DFT results

Q: What does HISS give for V_O with NH added, near the amorphous HfO₂/amorphous In₂O₃ interface (1.3 Å into the amorphous In2O3 from interface 1) (remark: one site in one model; a metastable level in HSE06; the glass itself may hold the carrier; its depth differs with its charge; the same calculation in HSE06 missed its lab check)?
A: The thermodynamic charge-state transition energy (+2/+1) measured from the valence band top of amorphous In₂O₃ is 2.61 eV.